Computed values

Crystal	Case	Theory	Remark	E_a from the adsorbed state [eV]
α-cristobalite SiO2(101) with 4.9 single Si-OH groups per nm²	reaction O-AlMe2* + H2O + H2O → O-AlMe(OH)* + CH4 + H2O (co-reactant's ligand exchange; following O-H* + AlMe3 → O-AlMe2* + CH4; the grafted Al is bonded to one O and one OH of the surface), 1.63 nm² simulation cell	ωB97M-V//r2SCAN+rVV10 with a CCSD(T) cluster correction	r2SCAN+rVV10 missed its lab check on barriers; other bonds change too	0.77